Calculated properties

a-MgSiO3, one H2O molecule, at one cell's lowest site, centred 2.52 Å from the nearest atom of the undisturbed glass, closest contact H to O 1.73 Å, at rest; r²SCAN+rVV10 (remark: a learned potential made the glass; for the intact gas, which may also react with the glass); harmonic wavenumber of the guest with the glass held still (7th highest mode): 340 cm-1; harmonic wavenumber of the guest with the glass held still (8th highest mode): 310 cm-1; harmonic wavenumber of the guest with the glass held still (9th highest mode): 130 cm-1
a-GeS2, one CO2 molecule, at one cell's bottleneck, centred 1.87 Å from the nearest atom of the undisturbed glass, closest contact O to S 2.87 Å, at the transition state; r²SCAN+rVV10 (remark: a learned potential made the glass); harmonic wavenumber of the guest with the glass held still (7th highest mode): 150 cm-1; harmonic wavenumber of the guest with the glass held still (8th highest mode): 140 cm-1
a-Na2Si2O5, one He atom, at one cell's lowest site, centred 2.51 Å from the nearest atom of the undisturbed glass, closest contact He to Na 2.54 Å, at rest; r²SCAN+rVV10 (remark: a learned potential made the glass); harmonic wavenumber of the guest with the glass held still (highest mode): 190 cm-1; harmonic wavenumber of the guest with the glass held still (2nd highest mode): 130 cm-1; harmonic wavenumber of the guest with the glass held still (3rd highest mode): 80 cm-1
a-Al3O3N, one triplet O2 molecule, at one cell's bottleneck, centred 1.4 Å from the nearest atom of the undisturbed glass, closest contact O to Al 2.03 Å, at the transition state; r²SCAN+rVV10 (remark: a learned potential made the glass; bonds of the glass change; the search can miss sites where the gas takes an electron or reacts; for the intact gas, which may also react with the glass; the gas reacts beyond the saddle; the gas is partly an ion, which semilocal DFT favours; some of the gas's spin passes to the glass); harmonic wavenumber of the guest with the glass held still (highest mode): 1220 cm-1; harmonic wavenumber of the guest with the glass held still (2nd highest mode): 420 cm-1; harmonic wavenumber of the guest with the glass held still (3rd highest mode): 340 cm-1; harmonic wavenumber of the guest with the glass held still (4th highest mode): 300 cm-1; harmonic wavenumber of the guest with the glass held still (5th highest mode): 200 cm-1
amorphous SiO_x (x = 1.75) in a supercell of composition Si40O70, one NH3 molecule, at one cell's lowest site, centred 2.44 Å from the nearest atom of the undisturbed glass, closest contact N to Si 2.13 Å, at rest; r²SCAN+rVV10 (remark: the glass is a bond-switching model); harmonic wavenumber of the guest with the glass held still (highest mode): 3530 cm-1; harmonic wavenumber of the guest with the glass held still (2nd highest mode): 3500 cm-1; harmonic wavenumber of the guest with the glass held still (3rd highest mode): 3390 cm-1; harmonic wavenumber of the guest with the glass held still (4th highest mode): 1630 cm-1; harmonic wavenumber of the guest with the glass held still (5th highest mode): 1620 cm-1; harmonic wavenumber of the guest with the glass held still (6th highest mode): 1240 cm-1
a-TiSi2O6, one triplet O2 molecule, at one cell's lowest site, centred 3.11 Å from the nearest atom of the undisturbed glass, closest contact O to O 3.11 Å, at rest; r²SCAN+rVV10 (remark: a learned potential made the glass; the search can miss sites where the gas takes an electron or reacts); harmonic wavenumber of the guest with the glass held still (highest mode): 1630 cm-1; harmonic wavenumber of the guest with the glass held still (2nd highest mode): 100 cm-1; harmonic wavenumber of the guest with the glass held still (3rd highest mode): 90 cm-1; harmonic wavenumber of the guest with the glass held still (4th highest mode): 80 cm-1; harmonic wavenumber of the guest with the glass held still (5th highest mode): 50 cm-1; harmonic wavenumber of the guest with the glass held still (6th highest mode): 40 cm-1
a-GeSe2, one H2O molecule, at one cell's lowest site, centred 2.98 Å from the nearest atom of the undisturbed glass, closest contact H to Se 2.59 Å, at rest; r²SCAN+rVV10 (remark: a learned potential made the glass); harmonic wavenumber of the guest with the glass held still (highest mode): 3760 cm-1; harmonic wavenumber of the guest with the glass held still (2nd highest mode): 3660 cm-1; harmonic wavenumber of the guest with the glass held still (3rd highest mode): 1590 cm-1; harmonic wavenumber of the guest with the glass held still (4th highest mode): 350 cm-1; harmonic wavenumber of the guest with the glass held still (5th highest mode): 320 cm-1; harmonic wavenumber of the guest with the glass held still (6th highest mode): 240 cm-1
amorphous SiO_x (x = 1.5) in a supercell of composition Si44O66, one NH3 molecule, at one cell's lowest site, centred 2.47 Å from the nearest atom of the undisturbed glass, closest contact N to Si 2.18 Å, at rest; r²SCAN+rVV10 (remark: the glass is a bond-switching model); harmonic wavenumber of the guest with the glass held still (7th highest mode): 630 cm-1; harmonic wavenumber of the guest with the glass held still (8th highest mode): 630 cm-1; harmonic wavenumber of the guest with the glass held still (9th highest mode): 260 cm-1; harmonic wavenumber of the guest with the glass held still (10th highest mode): 210 cm-1; harmonic wavenumber of the guest with the glass held still (11th highest mode): 190 cm-1; harmonic wavenumber of the guest with the glass held still (12th highest mode): 170 cm-1
amorphous ZrSiO4, one H2O molecule, at one cell's lowest site, centred 2.28 Å from the nearest atom of the undisturbed glass, closest contact H to O 1.59 Å, at rest; r²SCAN+rVV10 (remark: a learned potential made the glass; bonds of the glass change; for the intact gas, which may also react with the glass); harmonic wavenumber of the guest with the glass held still (highest mode): 3080 cm-1; harmonic wavenumber of the guest with the glass held still (2nd highest mode): 3030 cm-1; harmonic wavenumber of the guest with the glass held still (3rd highest mode): 1660 cm-1; harmonic wavenumber of the guest with the glass held still (4th highest mode): 980 cm-1; harmonic wavenumber of the guest with the glass held still (5th highest mode): 940 cm-1; harmonic wavenumber of the guest with the glass held still (6th highest mode): 750 cm-1
a-MgAl2O4, one Ne atom, at one cell's lowest site, centred 2.46 Å from the nearest atom of the undisturbed glass, closest contact Ne to Al 2.51 Å, at rest; r²SCAN+rVV10 (remark: a learned potential made the glass); harmonic wavenumber of the guest with the glass held still (highest mode): 240 cm-1; harmonic wavenumber of the guest with the glass held still (2nd highest mode): 190 cm-1; harmonic wavenumber of the guest with the glass held still (3rd highest mode): 140 cm-1